Computed values

With DFT (r2SCAN), we obtain for an extra N atom in amorphous Ta36Si14N50 (mean over cells) (remark: not checked against measurements; the glass itself settled at a site, which makes this unsure; a saddle's energy may be too low, if the glass itself settled; a cell of the glass isn't fully settled; exchange with the host's own atoms wasn't searched, and may be easier; a learned potential made the glass) a zero-point correction to the activation energy of diffusion of -0.04 eV.